First-principles data

Within PET-OMAD-S (machine-learned potential), BeScAlSe4 (I-4, no. 82) is found to have a lowest Γ-point phonon frequency excluding acoustic modes (imaginary reported as negative) of 70.49 cm^-1. rock-salt tin(II) selenide (uniaxially strained by +2.4% along [110], zero transverse strain) was studied in DFT-PBEsol, where its lowest Γ-point phonon frequency excluding acoustic modes (imaginary reported as negative) equals -33.62 cm^-1. LaPdSi (P-6m2, no. 187) was studied in AM05, where its lowest Γ-point phonon frequency excluding acoustic modes (imaginary reported as negative) equals 97.26 cm^-1. Within hybrid DFT (HSE06), Ca2AgCuS4 (C2/m, no. 12) is found to have a lowest Γ-point phonon frequency excluding acoustic modes (imaginary reported as negative) of 48.11 cm^-1. Within SevenNet-0+D3(BJ) (machine-learned potential), Rb2AgTlI4 (P2/m) is found to have a lowest Γ-point phonon frequency excluding acoustic modes (imaginary reported as negative) of -28.45 cm^-1. Ba2La2AgAuSe2Te4 (Amm2, no. 38) was studied in PET-OMAD-S (machine-learned potential), where its lowest Γ-point phonon frequency excluding acoustic modes (imaginary reported as negative) equals 28.71 cm^-1. V5Ni (Cmmm, no. 65) (in the V5Pt lattice) was studied in SevenNet-l3i5 (machine-learned potential), where its lowest Γ-point phonon frequency excluding acoustic modes (imaginary reported as negative) equals -70.69 cm^-1. Ge4S2SeTe (Cm) (at 2 GPa) was studied in MACE-MPA-0 (machine-learned potential), where its lowest Γ-point phonon frequency excluding acoustic modes (imaginary reported as negative) equals 62.27 cm^-1. Within PET-OMat-S (machine-learned potential), Ga2BP3 (P3m1, no. 156) is found to have a lowest Γ-point phonon frequency excluding acoustic modes (imaginary reported as negative) of 74.12 cm^-1, a lattice thermal conductivity at 300 K, averaged over x, y and z of 24.98 W/mK, a κ_ph(300 K) perpendicular to the c axis of 24.41 W/mK, a c-axis phonon thermal conductivity κ_ph at T = 300 K of 26.12 W/mK and an average lattice thermal conductivity of the isotopically pure crystal at 300 K of 26.08 W/mK. Within DFT (r2SCAN), B20 RuGe (P2_13, no. 198) (+0.5% uniaxial deformation along [110]) is found to have a lowest Γ-point phonon frequency excluding acoustic modes (imaginary reported as negative) of 119.7 cm^-1. CsRbK2Br4 (P2/m, no. 10) (in the CsRbK2Cl4 lattice) was studied in DFT-PBEsol, where its lowest Γ-point phonon frequency excluding acoustic modes (imaginary reported as negative) equals 22.64 cm^-1, its mean electronic dielectric constant ε_∞ equals 2.839 and its polarization-averaged long-wavelength refractive index equals 1.685. Ba6HfO8 (Fm-3m, no. 225) (2 GPa) was studied in DFT (r2SCAN), where its lowest Γ-point phonon frequency excluding acoustic modes (imaginary reported as negative) equals 27.08 cm^-1, its mean electronic dielectric constant ε_∞ equals 3.671, its polarization-averaged long-wavelength refractive index equals 1.916 and its n_e − n_o equals 0.000. Within DFT-PBEsol, Mg2Zn2SeTe3 (P-4m2, no. 115) is found to have a lowest Γ-point phonon frequency excluding acoustic modes (imaginary reported as negative) of 36.55 cm^-1. Within MACE-MPA-0 (machine-learned potential), Ge5C3 (R3m, no. 160) is found to have a lowest Γ-point phonon frequency excluding acoustic modes (imaginary reported as negative) of 45.22 cm^-1. Within DFT-PBEsol, Cs2As2TeSSe4 (P1, no. 1) is found to have a lowest Γ-point phonon frequency excluding acoustic modes (imaginary reported as negative) of 30.35 cm^-1. Within GFN1-xTB (tight binding), zinc-blende SiGe (+1.5% uniaxial deformation along [110]) is found to have a lowest Γ-point phonon frequency excluding acoustic modes (imaginary reported as negative) of 323.8 cm^-1. Within DFT (r2SCAN), Sc2ZrIn (P4/mmm, no. 123) (-2% isotropic strain within the (001) plane) is found to have a lowest Γ-point phonon frequency excluding acoustic modes (imaginary reported as negative) of 107.5 cm^-1. Within DFT (r2SCAN), HfZrN (P3m1, no. 156) is found to have a lowest Γ-point phonon frequency excluding acoustic modes (imaginary reported as negative) of 133.7 cm^-1, a phonon-limited basal-plane resistivity at 300 K of 59.12 uOhm cm, a ρ_ph(300 K) along c of 54.76 uOhm cm, an electron-phonon coupling strength λ of 0.790 and a conduction-electron mean free path at 300 K of 2.364 nm. CaAgSeI (R-3m) (on the lattice of CaAgTeI) was studied in r2SCAN+D3(BJ), where its lowest Γ-point phonon frequency excluding acoustic modes (imaginary reported as negative) equals 19.49 cm^-1. ScAlPAs (Cc) was studied in DFT-PBEsol, where its lowest Γ-point phonon frequency excluding acoustic modes (imaginary reported as negative) equals 84.50 cm^-1, its mean electronic dielectric constant ε_∞ equals 9.772 and its polarization-averaged long-wavelength refractive index equals 3.126. Within DFT-PBEsol, ScPd2CuGa2 (P-3m1) is found to have a lowest Γ-point phonon frequency excluding acoustic modes (imaginary reported as negative) of 65.05 cm^-1. Within PET-OMat-S (machine-learned potential), TaPtAl (Imma) is found to have a lowest Γ-point phonon frequency excluding acoustic modes (imaginary reported as negative) of 55.12 cm^-1. LaBiO2Se (I4mm) (on the lattice of LaBiO2Te) was studied in DFT (r2SCAN), where its lowest Γ-point phonon frequency excluding acoustic modes (imaginary reported as negative) equals 42.75 cm^-1. Within DFT (r2SCAN), B19 MoRh (Pmma) (+3% shear strain between [100] and [001]) is found to have a lowest Γ-point phonon frequency excluding acoustic modes (imaginary reported as negative) of 105.6 cm^-1.